Relaxed structures from a DFT study of a vacancy of C next to interstitial H in SiC (F-43m); 3C polytype

They can include metastable forms, forms that only their symmetry keeps from distorting, and reference structures, such as a clean host or a free molecule. Many lattices were held, and may come from another functional. Learned potentials proposed many of the starting structures, and made any amorphous part.

A supercell with the defect (107 C, 1 H and 108 Si atoms, charge +1), relaxed in r2SCAN:
216
Lattice="0 13.0701 0 -13.0701 0 0 0 0 13.0701" pbc="T T T"
Si -8.719 0.005 0.003
Si -0.009 0.01 0.006
Si -10.901 2.191 0.001
Si -6.536 2.179 0.002
Si -4.347 4.348 0.006
Si -8.713 4.357 0.001
Si -6.529 6.531 0.003
Si -2.165 6.526 0.001
Si -8.716 8.711 -0.001
Si -4.352 8.707 0.003
Si 0 8.714 0.001
Si -10.896 10.898 0.003
Si -6.533 10.894 0
Si -2.177 10.891 0.002
H -1.053 3.304 0.069
C -7.625 1.092 1.09
C -3.222 1.135 1.083
C -12.057 1.166 1.096
C -9.81 3.269 1.089
C -5.439 3.265 1.091
C -12.034 5.393 1.074
C -7.623 5.443 1.089
C -3.19 5.369 1.096
C -9.816 7.61 1.087
C -5.425 7.603 1.092
C -1.087 7.617 1.089
C -11.984 9.803 1.089
C -7.625 9.802 1.09
C -3.265 9.801 1.09
C -9.824 12.002 1.092
C -5.434 11.992 1.089
C -1.092 11.988 1.091
Si -10.924 0.033 2.186
Si -6.535 0.003 2.178
Si -2.168 0.003 2.189
Si -8.716 2.18 2.178
Si -4.354 2.189 2.189
Si -10.902 4.342 2.182
Si -6.534 4.355 2.179
Si -8.716 6.53 2.177
Si -4.324 6.503 2.186
Si -0.015 6.525 2.182
Si -10.897 8.711 2.177
Si -6.528 8.705 2.178
Si -2.177 8.711 2.178
Si -8.722 10.899 2.178
Si -4.353 10.892 2.178
Si -0.001 10.893 2.179
Si -0.085 2.244 2.303
Si -2.113 4.272 2.303
C -9.811 1.098 3.268
C -5.44 1.089 3.264
C -1.112 1.071 3.321
C -3.286 3.244 3.321
C -11.974 3.285 3.312
C -7.625 3.267 3.265
C -9.814 5.442 3.26
C -5.438 5.437 3.268
C -1.071 5.452 3.312
C -11.984 7.613 3.26
C -7.625 7.621 3.262
C -3.259 7.616 3.268
C -9.806 9.801 3.262
C -5.444 9.801 3.263
C -1.09 9.802 3.265
C -11.99 11.989 3.268
C -7.625 11.983 3.263
C -3.268 11.987 3.264
Si -8.716 0 4.352
Si -10.887 2.177 4.375
Si -6.535 2.179 4.356
Si -2.196 2.16 4.405
Si -13.056 4.371 4.401
Si -8.715 4.356 4.354
Si -4.366 4.356 4.378
Si -10.891 6.536 4.358
Si -6.533 6.534 4.352
Si -2.18 6.54 4.375
Si -8.713 8.714 4.352
Si -4.357 8.711 4.352
Si -0.001 8.712 4.354
Si -10.892 10.894 4.352
Si -6.537 10.89 4.353
Si -2.178 10.892 4.356
Si -4.36 13.067 4.361
Si -0.001 13.061 4.378
C -7.625 1.087 5.44
C -7.625 5.447 5.439
C -9.801 7.626 5.442
C -5.447 7.624 5.441
C -11.98 9.802 5.439
C -7.625 9.802 5.442
C -3.27 9.802 5.44
C -9.802 11.98 5.441
C -5.449 11.978 5.444
C -11.98 1.086 5.454
C -3.282 1.075 5.471
C -9.797 3.27 5.452
C -5.454 3.264 5.455
C -1.09 3.266 5.461
C -3.27 5.447 5.454
C -11.97 5.457 5.468
C -1.087 7.63 5.452
C -1.092 11.973 5.455
Si -13.067 2.175 6.542
Si -8.708 2.177 6.534
Si -4.368 2.174 6.545
Si -10.881 4.361 6.543
Si -6.54 4.358 6.533
Si -2.181 4.359 6.542
Si -13.066 6.546 6.543
Si -8.709 6.539 6.53
Si -4.361 6.54 6.535
Si -10.888 8.718 6.53
Si -6.536 8.714 6.532
Si -2.18 8.718 6.534
Si -13.069 10.887 6.533
Si -8.713 10.891 6.532
Si -4.36 10.888 6.532
Si -10.887 13.065 6.535
Si -6.539 13.067 6.532
Si -2.182 13.059 6.545
C -9.797 1.085 7.62
C -5.455 1.084 7.628
C -1.09 1.084 7.625
C -11.975 3.268 7.624
C -7.623 3.268 7.622
C -3.273 3.267 7.625
C -5.452 5.449 7.621
C -9.792 5.45 7.625
C -1.089 5.452 7.624
C -11.976 7.635 7.625
C -7.623 7.626 7.623
C -3.271 7.63 7.62
C -9.801 9.804 7.623
C -5.448 9.801 7.624
C -1.089 9.804 7.622
C -11.978 11.975 7.621
C -7.625 11.979 7.624
C -3.272 11.972 7.628
Si -10.882 2.176 8.703
Si -6.543 2.176 8.711
Si -2.182 2.175 8.702
Si -13.064 4.363 8.701
Si -8.701 4.36 8.707
Si -4.365 4.361 8.704
Si -10.881 6.546 8.704
Si -6.535 6.538 8.713
Si -2.181 6.545 8.703
Si -13.067 8.726 8.707
Si -8.71 8.716 8.712
Si -4.359 8.714 8.714
Si -10.888 10.892 8.713
Si -6.537 10.89 8.713
Si -2.181 10.884 8.711
Si -13.066 13.062 8.704
Si -8.713 13.067 8.714
Si -4.365 13.062 8.708
C -11.973 1.081 9.787
C -7.627 1.088 9.807
C -3.272 1.084 9.793
C -9.787 3.265 9.786
C -5.454 3.271 9.794
C -1.088 3.269 9.788
C -7.619 5.448 9.806
C -11.972 5.455 9.787
C -3.275 5.454 9.787
C -9.798 7.629 9.804
C -5.446 7.624 9.806
C -1.092 7.64 9.786
C -11.979 9.807 9.806
C -7.624 9.803 9.806
C -3.269 9.8 9.807
C -9.802 11.981 9.806
C -5.449 11.978 9.806
C -1.086 11.973 9.794
Si -13.057 2.174 10.847
Si -10.858 4.368 10.849
Si -2.183 4.37 10.847
Si -13.059 6.569 10.849
Si -10.891 0 10.892
Si -8.714 2.178 10.894
Si -4.379 2.169 10.861
Si -6.533 4.358 10.895
Si -8.706 6.541 10.891
Si -4.357 6.536 10.892
Si -10.886 8.72 10.891
Si -6.534 8.714 10.894
Si -2.178 8.713 10.894
Si -8.713 10.892 10.894
Si -4.36 10.887 10.893
Si 0.001 10.893 10.895
Si -2.188 13.048 10.861
Si -6.54 13.066 10.893
C -1.077 1.074 11.941
C -11.944 3.262 11.919
C -3.282 3.28 11.941
C -1.095 5.483 11.919
C -9.813 1.094 11.987
C -5.444 1.093 11.979
C -7.624 3.267 11.983
C -9.801 5.444 11.975
C -5.435 5.441 11.988
C -11.983 7.626 11.975
C -7.62 7.623 11.986
C -3.263 7.614 11.987
C -9.804 9.806 11.986
C -5.444 9.8 11.986
C -1.089 9.803 11.983
C -11.986 11.992 11.988
C -7.627 11.983 11.986
C -3.264 11.983 11.979
Si -2.234 2.122 12.907
Si -13.005 4.422 12.864
Si -4.352 0.005 13.058
Si -10.898 6.529 13.053

A supercell with the defect (44 C, 1 H and 45 Si atoms, charge +1), relaxed in r2SCAN:
90
Lattice="6.535 6.535 -4.3567 -6.535 4.3567 -6.535 -6.535 4.3567 6.535" pbc="T T T"
C -1.095 9.81 -9.801
Si -0.013 8.712 -8.715
Si -2.162 10.903 -8.703
C -1.091 7.631 -7.611
C -3.267 9.809 -7.632
C 1.069 9.816 -7.635
Si 2.156 8.714 -6.574
Si 0.002 6.54 -6.527
Si -4.373 6.552 -6.531
Si -2.179 8.72 -6.529
Si -4.368 10.883 -6.544
Si -0.001 10.886 -6.51
C 1.096 7.638 -5.451
C -5.504 9.745 -5.456
C -1.084 5.445 -5.445
C -5.536 5.533 -5.441
C -3.278 7.63 -5.449
C -1.094 9.802 -5.434
C -3.302 11.955 -5.415
C -5.462 14.167 -5.43
Si -4.403 4.397 -4.36
Si -2.18 6.54 -4.368
Si 2.199 6.552 -4.384
Si 0.003 8.721 -4.36
Si -4.371 8.693 -4.348
Si -6.553 10.879 -4.346
Si -2.189 10.879 -4.342
Si -4.381 13.07 -4.342
Si -6.632 6.618 -4.228
C -1.083 3.274 -3.288
C -3.284 5.462 -3.285
C 1.117 5.466 -3.286
C -1.089 7.633 -3.287
C 3.324 7.681 -3.276
C -3.283 9.789 -3.265
C 1.099 9.801 -3.269
C -5.461 11.969 -3.264
C -7.647 5.431 -3.208
C -5.439 7.64 -3.214
C -7.607 9.807 -3.213
Si -2.183 4.372 -2.23
Si 2.217 4.367 -2.22
Si -4.352 6.532 -2.159
Si 0.016 6.568 -2.221
Si -2.181 8.701 -2.183
Si 2.189 8.732 -2.171
Si -8.715 10.895 -2.155
Si -4.366 10.884 -2.178
Si 0.003 10.888 -2.188
Si -8.738 6.511 -2.125
Si -6.524 8.722 -2.127
C 1.124 3.264 -1.153
C -1.09 5.48 -1.155
C -1.076 1.075 -1.14
C -3.283 3.282 -1.14
C -5.434 5.438 -1.072
C -7.631 7.617 -1.065
C -3.254 7.611 -1.074
C 1.096 7.626 -1.099
C -9.816 9.808 -1.072
C -5.435 9.806 -1.06
C -1.084 9.792 -1.105
C -3.273 11.982 -1.104
Si -2.231 2.127 -0.18
Si 0.063 4.42 -0.202
Si -0.017 0.015 0.007
Si -4.338 4.345 0.007
Si -6.529 6.527 0.012
Si -2.155 6.521 0.003
Si -8.723 8.717 0.011
Si -4.342 8.705 0.008
Si 0.003 8.715 0
Si -2.183 10.872 -0.039
H -1.069 3.299 0.084
C -7.633 5.445 1.091
C -3.175 5.359 1.096
C -9.835 7.646 1.092
C -5.414 7.599 1.093
C -1.078 7.617 1.087
C -3.25 9.806 1.084
Si -8.727 6.545 2.166
Si -4.309 6.496 2.176
Si -6.512 8.713 2.163
Si -2.163 8.713 2.17
Si -2.095 4.261 2.309
C -3.284 3.245 3.326
C -5.429 5.431 3.252
C -3.241 7.614 3.253
Si -6.519 6.532 4.306
Si -4.366 4.358 4.38

A supercell with the defect (44 C, 1 H and 45 Si atoms, charge +1), relaxed in HSE06:
90
Lattice="6.535 6.535 -4.3567 -6.535 4.3567 -6.535 -6.535 4.3567 6.535" pbc="T T T"
C -1.095 9.811 -9.802
Si -0.014 8.712 -8.715
Si -2.162 10.904 -8.703
C -1.092 7.631 -7.611
C -3.268 9.809 -7.633
C 1.067 9.817 -7.636
Si 2.155 8.715 -6.576
Si 0.002 6.54 -6.527
Si -4.374 6.552 -6.53
Si -2.18 8.72 -6.529
Si -4.369 10.882 -6.544
Si -0.001 10.887 -6.51
C 1.097 7.639 -5.451
C -5.506 9.743 -5.456
C -1.083 5.444 -5.445
C -5.541 5.538 -5.439
C -3.279 7.63 -5.449
C -1.094 9.803 -5.433
C -3.304 11.955 -5.415
C -5.462 14.168 -5.429
Si -4.406 4.399 -4.361
Si -2.18 6.54 -4.369
Si 2.2 6.553 -4.384
Si 0.003 8.721 -4.361
Si -4.371 8.693 -4.347
Si -6.554 10.878 -4.345
Si -2.189 10.879 -4.341
Si -4.381 13.07 -4.342
Si -6.637 6.623 -4.225
C -1.083 3.275 -3.289
C -3.284 5.463 -3.285
C 1.118 5.466 -3.287
C -1.089 7.633 -3.288
C 3.326 7.683 -3.277
C -3.284 9.789 -3.265
C 1.1 9.8 -3.269
C -5.462 11.969 -3.263
C -7.648 5.432 -3.208
C -5.439 7.64 -3.213
C -7.607 9.807 -3.212
Si -2.183 4.372 -2.231
Si 2.218 4.366 -2.222
Si -4.352 6.532 -2.158
Si 0.016 6.568 -2.222
Si -2.181 8.7 -2.183
Si 2.19 8.732 -2.171
Si -8.715 10.895 -2.154
Si -4.366 10.884 -2.178
Si 0.003 10.888 -2.188
Si -8.739 6.511 -2.124
Si -6.524 8.722 -2.126
C 1.124 3.264 -1.154
C -1.09 5.48 -1.156
C -1.075 1.074 -1.144
C -3.284 3.283 -1.143
C -5.433 5.438 -1.071
C -7.631 7.616 -1.064
C -3.253 7.61 -1.073
C 1.096 7.626 -1.099
C -9.817 9.808 -1.071
C -5.434 9.806 -1.059
C -1.084 9.791 -1.106
C -3.273 11.982 -1.104
Si -2.234 2.123 -0.188
Si 0.064 4.42 -0.205
Si -0.018 0.016 0.007
Si -4.337 4.344 0.007
Si -6.529 6.527 0.012
Si -2.154 6.52 0.003
Si -8.723 8.717 0.011
Si -4.342 8.705 0.008
Si 0.003 8.715 0
Si -2.183 10.872 -0.041
H -1.071 3.296 0.094
C -7.633 5.446 1.092
C -3.169 5.354 1.098
C -9.837 7.647 1.092
C -5.412 7.598 1.094
C -1.078 7.616 1.086
C -3.25 9.806 1.083
Si -8.727 6.546 2.165
Si -4.305 6.493 2.175
Si -6.51 8.713 2.163
Si -2.163 8.713 2.17
Si -2.089 4.256 2.312
C -3.283 3.244 3.326
C -5.428 5.43 3.251
C -3.24 7.613 3.252
Si -6.519 6.532 4.305
Si -4.365 4.357 4.38

A supercell with the defect (44 C, 1 H and 45 Si atoms, charge +1), relaxed in PBEsol:
90
Lattice="6.535 6.535 -4.3567 -6.535 4.3567 -6.535 -6.535 4.3567 6.535" pbc="T T T"
C -1.095 9.81 -9.801
Si -0.014 8.712 -8.715
Si -2.163 10.902 -8.703
C -1.091 7.63 -7.612
C -3.268 9.808 -7.632
C 1.068 9.817 -7.636
Si 2.156 8.714 -6.574
Si 0.002 6.54 -6.527
Si -4.372 6.55 -6.531
Si -2.179 8.72 -6.529
Si -4.368 10.882 -6.543
Si -0.001 10.888 -6.511
C 1.097 7.639 -5.451
C -5.502 9.747 -5.453
C -1.083 5.443 -5.445
C -5.539 5.536 -5.441
C -3.277 7.63 -5.449
C -1.094 9.803 -5.435
C -3.303 11.955 -5.415
C -5.461 14.167 -5.43
Si -4.406 4.4 -4.362
Si -2.179 6.539 -4.368
Si 2.2 6.553 -4.383
Si 0.003 8.722 -4.361
Si -4.37 8.694 -4.348
Si -6.553 10.879 -4.346
Si -2.188 10.879 -4.342
Si -4.381 13.07 -4.342
Si -6.639 6.624 -4.24
C -1.083 3.275 -3.288
C -3.285 5.463 -3.285
C 1.118 5.466 -3.286
C -1.09 7.634 -3.288
C 3.321 7.678 -3.273
C -3.283 9.789 -3.265
C 1.098 9.801 -3.269
C -5.461 11.97 -3.263
C -7.647 5.433 -3.211
C -5.441 7.64 -3.218
C -7.608 9.805 -3.216
Si -2.183 4.371 -2.229
Si 2.218 4.366 -2.221
Si -4.353 6.532 -2.16
Si 0.017 6.568 -2.222
Si -2.182 8.701 -2.183
Si 2.188 8.731 -2.17
Si -8.715 10.893 -2.156
Si -4.366 10.884 -2.178
Si 0.002 10.889 -2.188
Si -8.738 6.511 -2.126
Si -6.524 8.721 -2.128
C 1.125 3.263 -1.153
C -1.091 5.481 -1.156
C -1.075 1.074 -1.14
C -3.284 3.283 -1.14
C -5.434 5.439 -1.072
C -7.631 7.616 -1.065
C -3.254 7.611 -1.074
C 1.095 7.626 -1.098
C -9.816 9.807 -1.072
C -5.434 9.806 -1.06
C -1.084 9.792 -1.105
C -3.273 11.983 -1.104
Si -2.233 2.125 -0.173
Si 0.066 4.423 -0.198
Si -0.017 0.015 0.007
Si -4.339 4.345 0.007
Si -6.529 6.527 0.012
Si -2.156 6.521 0.003
Si -8.723 8.716 0.011
Si -4.342 8.705 0.008
Si 0.003 8.716 0
Si -2.184 10.873 -0.04
H -1.073 3.301 0.092
C -7.633 5.447 1.091
C -3.17 5.355 1.096
C -9.837 7.648 1.093
C -5.412 7.597 1.094
C -1.078 7.617 1.086
C -3.25 9.806 1.084
Si -8.727 6.547 2.166
Si -4.305 6.492 2.174
Si -6.509 8.712 2.163
Si -2.162 8.713 2.17
Si -2.089 4.254 2.297
C -3.282 3.245 3.322
C -5.428 5.43 3.251
C -3.24 7.612 3.251
Si -6.52 6.532 4.307
Si -4.364 4.357 4.379

A supercell with the defect (44 C, 1 H and 45 Si atoms, charge +1), relaxed in RPBE:
90
Lattice="6.535 6.535 -4.3567 -6.535 4.3567 -6.535 -6.535 4.3567 6.535" pbc="T T T"
C -1.095 9.81 -9.801
Si -0.014 8.712 -8.715
Si -2.163 10.902 -8.703
C -1.091 7.63 -7.612
C -3.268 9.808 -7.632
C 1.068 9.817 -7.636
Si 2.157 8.715 -6.574
Si 0.002 6.54 -6.527
Si -4.373 6.551 -6.53
Si -2.179 8.719 -6.53
Si -4.369 10.881 -6.543
Si -0.001 10.889 -6.512
C 1.097 7.639 -5.451
C -5.504 9.745 -5.453
C -1.083 5.443 -5.445
C -5.542 5.539 -5.441
C -3.278 7.63 -5.449
C -1.094 9.803 -5.435
C -3.304 11.954 -5.415
C -5.461 14.167 -5.43
Si -4.407 4.401 -4.363
Si -2.179 6.54 -4.369
Si 2.201 6.554 -4.383
Si 0.003 8.722 -4.361
Si -4.37 8.693 -4.348
Si -6.553 10.879 -4.346
Si -2.189 10.879 -4.342
Si -4.381 13.07 -4.342
Si -6.646 6.63 -4.242
C -1.082 3.275 -3.289
C -3.285 5.463 -3.286
C 1.118 5.466 -3.287
C -1.09 7.633 -3.288
C 3.323 7.68 -3.273
C -3.283 9.789 -3.265
C 1.099 9.801 -3.269
C -5.461 11.969 -3.263
C -7.647 5.433 -3.212
C -5.442 7.64 -3.218
C -7.607 9.804 -3.217
Si -2.183 4.372 -2.23
Si 2.217 4.366 -2.221
Si -4.354 6.532 -2.161
Si 0.017 6.567 -2.221
Si -2.182 8.701 -2.182
Si 2.188 8.731 -2.17
Si -8.715 10.892 -2.156
Si -4.366 10.884 -2.178
Si 0.002 10.888 -2.188
Si -8.738 6.511 -2.125
Si -6.525 8.721 -2.128
C 1.124 3.263 -1.153
C -1.092 5.48 -1.155
C -1.074 1.075 -1.14
C -3.283 3.284 -1.139
C -5.434 5.439 -1.071
C -7.632 7.616 -1.065
C -3.255 7.61 -1.074
C 1.095 7.626 -1.098
C -9.816 9.807 -1.072
C -5.434 9.806 -1.059
C -1.084 9.792 -1.105
C -3.273 11.983 -1.104
Si -2.229 2.129 -0.171
Si 0.063 4.419 -0.197
Si -0.017 0.015 0.007
Si -4.338 4.345 0.007
Si -6.529 6.527 0.012
Si -2.156 6.52 0.003
Si -8.723 8.716 0.011
Si -4.342 8.704 0.008
Si 0.003 8.716 0
Si -2.184 10.874 -0.039
H -1.072 3.301 0.092
C -7.634 5.447 1.091
C -3.167 5.352 1.097
C -9.838 7.648 1.093
C -5.411 7.596 1.094
C -1.078 7.617 1.086
C -3.25 9.806 1.084
Si -8.728 6.547 2.165
Si -4.303 6.49 2.174
Si -6.509 8.712 2.163
Si -2.163 8.713 2.17
Si -2.082 4.247 2.295
C -3.281 3.244 3.322
C -5.427 5.43 3.251
C -3.24 7.612 3.252
Si -6.519 6.532 4.306
Si -4.364 4.357 4.378
